Calculated properties

| compound | space group | case | theory | result |
|---|---|---|---|---|
| Ti2NbCrC3 | Cm | in the unit cell of Ti2TaNbC3 | PBEsol | density of states within about 0.2 eV of the Fermi energy 0.478 states/eV per atom; spin polarization near the Fermi level 5.31 %; highest spin moment of any atom 0.993 Bohr magnetons |
| Ca3ZnO | Pm-3m | - | r²SCAN-L | density of states within about 0.2 eV of the Fermi energy 0.593 states/eV per atom |
| platinum | Im-3m | - | PBEsol | density of states within about 0.2 eV of the Fermi energy 0.960 states/eV per atom; average Fermi velocity 6.842 10⁵ m/s |
| FeH3 | Pm-3m | - | PBEsol+SOC | density of states within about 0.2 eV of the Fermi energy 0.460 states/eV per atom; highest spin moment of any atom 0.620 Bohr magnetons; max. abs. orbital moment on a single atom 0.032 Bohr magnetons |
| NbRu2Al6 | Fmmm | - | rVV10 | density of states within about 0.2 eV of the Fermi energy 0.800 states/eV per atom; spin polarization near the Fermi level -1.91 %; highest spin moment of any atom 0.380 Bohr magnetons |
| CoCu2Al4 | C2/m | (001) in-plane biaxial strain of +1% | r2SCAN | density of states within about 0.2 eV of the Fermi energy 0.468 states/eV per atom; strain-induced change in total energy 1.589 meV/atom; half-trace of the in-plane stress tensor (compression negative) 1.708 GPa |
| TiNbNi2Cu2 | P-3m1 | in the unit cell of TiNbNi2Zn2 | PBEsol | density of states within about 0.2 eV of the Fermi energy 0.982 states/eV per atom |
| Hf3Zr3CoBi2 | P-62m | - | MGGAC | density of states within about 0.2 eV of the Fermi energy 0.641 states/eV per atom |